Computed values

At the r²SCAN on r²SCAN+rVV10 geometries level, a (0001) slab in vacuum with 7 cation layers cleaved from bulk wurtzite AlN (space group P6_3mc) (2 × 2, OH⁻ and H⁺ adsorbed on the positive and negative faces respectively, 3 of each per cell, 1 Ga for Al per 33 Å² cell in the middle layers) (remark: not checked against measurements; sensitive to the arrangement of H; its sign can depend on which middle layer the dopants took) shows a change on doping in the vacuum-level step (polarization's positive face minus polarization's negative face) of -0.08 eV. According to r²SCAN on r²SCAN+rVV10 geometries, a vacuum-separated Hf0.5Zr0.5O2 (100) slab containing 6 cation planes and constructed from the non-centrosymmetric orthorhombic structure (space group Pca2_1) (polar axis c, Hf and Zr in alternate planes, 1×2 cell, bare, doped with 1 N for O and 1 F for O per 51 Å² cell, dopants in the middle layers) (remark: not checked against measurements; the doped film is only metastable; its sign can depend on which middle layer the dopants took) has a change on doping in the vacuum-level step (face with the higher vacuum level before doping minus face with the lower vacuum level before doping) of -0.43 eV.